First-principles data

| compound | space group | system | theory | remark | average DOS within approximately ±0.4 eV of the Fermi level [states/eV per atom] |
|---|---|---|---|---|---|
| Nb₂W₂CN₂ | C2 | chemically ordered, Imm2 | DFT (LDA) | - | 0.387 |
| As₁₀Te₃ | R3̄m | P = 6 GPa | r2SCAN+D3(BJ) | doubtful | 0.223 |